## Ti2NiAu [No. 99], (110) surface, thickness t = 8.9 Å
HSE06 results
calculated band-gap energy: 0.0 eV

## NbMoCr2C2 [No. 99]
PBEsol results
elastic stiffness constant C33: 528.4 GPa
elastic stiffness constant C44: 134.0 GPa
Hill-averaged Poisson ratio: 0.261
longitudinal acoustic velocity (polycrystalline average): 7.985 km s⁻¹
transverse elastic wave velocity in the polycrystal: 4.543 km s⁻¹
elastic Debye temperature θ_D: 675.6 K